DFT results

formula & case & functional & remark & ¹¹⁵In NQCC (C_Q) [MHz] \\
\hline
amorphous InGaZnO4 of low density (5.24 g/cm³) & In atom (bonded to 5 O at 2.07 to 2.22 Å), defect-free, quenched sample 8 & LAK on r2SCAN geometries & such values missed their lab check, which had only other elements; a learned potential made the glass & 246 \\